At the rev-vdW-DF2 level, the reaction Ru(EtCp)(dmpd)* → Ru(cyclo[C(CH2CH2)CHCHCHCH])(dmpd)* + H* on Ru(10-11) (dmpd: 2,4-dimethylpentadienyl) (remark: this method missed its lab check) shows a reaction barrier measured from the adsorbed reactant of 0.88 eV and a saddle-point energy with respect to the gaseous reactant of -0.92 eV.

According to r2SCAN+rVV10//rev-vdW-DF2, the reaction Mo(CH2CHCH2)Cp(CO)2* → MoCp(CO)2* + CH2CHCH2* on Mo(110) precovered with 1.7 CH2CHCH2 per nm² (in-plane cell area 1.75 nm²) (remark: the same calculation in rev-vdW-DF2 missed its lab check on clean surfaces' barriers; an adsorbed state may be short-lived) has a reaction barrier measured from the adsorbed reactant of 0.28 eV.

According to rev-vdW-DF2, the H-elimination step cyclo[C(C)CHCHCHCH]* → cyclo[C(C)CCHCHCH]* + H* on an Rh(211) slab (remark: this method missed its lab check) has a reaction barrier measured from the adsorbed reactant of 0.82 eV.

At the rev-vdW-DF2 level, the reaction Zr(N(CH3)2)* → Zr* + N(CH3)2* on Si-terminated ZrSi2(021) (axes c < a < b) (remark: this method missed its lab check; the barrier may be too low, as DFT didn't follow the whole path) shows a reaction barrier measured from the adsorbed reactant of 1.39 eV.

At the optB88-vdW//rev-vdW-DF2 level, the reaction cyclo[CH2CH2CH2CH2CHCH]* → cyclo[CH2CH2CH2CHCHCH]* + H* on Ir(111) (remark: the same calculation in rev-vdW-DF2 missed its lab check) shows a reaction barrier measured from the adsorbed reactant of 0.39 eV and a saddle-point energy with respect to the gaseous reactant of -0.89 eV.

At the r2SCAN+rVV10//rev-vdW-DF2 level, the elementary step CH$_{3}$NH* → CH$_{2}$NH* + H* on Si-terminated MoSi$_{2}$(10$\bar{1}$1) (hexagonal phase) (remark: the same calculation in rev-vdW-DF2 missed its lab check) shows a reaction barrier measured from the adsorbed reactant of 1.42 eV.

At the r2SCAN+rVV10//rev-vdW-DF2 level, the reaction CNH2* → NH2* + C* on Al/Co-terminated CoAl(110) (remark: the same calculation in rev-vdW-DF2 missed its lab check; the slab's lower magnetic state isn't used) shows a reaction barrier measured from the adsorbed reactant of 1.69 eV.

At the RPBE//rev-vdW-DF2 level, the CH$_{2}$CNCH$_{2}$* fragmentation step giving CH$_{2}$N* + CH$_{2}$C* on a θ-CuAl$_{2}$(001) slab terminated by Al (remark: the surface itself rearranges; the barrier may be too low, as DFT didn't follow the whole path) shows a reaction barrier measured from the adsorbed reactant of 1.15 eV.